First-principles data

Si7C5 in Pm, neutral Li interstitial, 24-atom cell | HSE06 | average DOS within approximately ±0.4 eV of the Fermi level: 0.104 states/eV per atom